| Compound | Functional | Remark | Surface reaction energy ΔE, each adsorbate in its own cell [eV] |
|---|---|---|---|
| reaction NiCp2* → Ni(cyclo[CCHCHCHCH])(Cp)* + H* on Ni-terminated δ-Ni2Si(100) (axes b < a < c) | r2SCAN+rVV10//rev-vdW-DF2 | this method puts whole depositions too far uphill | -2.51 |